DFT results

r²SCAN+rVV10 run on CsTl4Br5 [C2/m] finished: calculated VBM–CBM gap = 2.78 eV
HSEsol run on Cs2BeAs2 [C2/c] finished: calculated VBM–CBM gap = 0.97 eV
r2SCAN run on SiOS [R-3] finished: calculated VBM–CBM gap = 4.88 eV
HSE06 run on CsLuS2 [P63/mmc] finished: calculated VBM–CBM gap = 3.13 eV
HSE06 run on VMnSi4 [Cmmm] finished: calculated VBM–CBM gap = 0.00 eV
HSE06 run on Cs3As2Cl9 [R3m] finished: calculated VBM–CBM gap = 3.68 eV
r²SCANh run on RbTaO3 [Amm2] finished: calculated VBM–CBM gap = 3.66 eV
r²SCAN+U run on MnCrCl4 [P2_12_12] finished: calculated VBM–CBM gap = 1.63 eV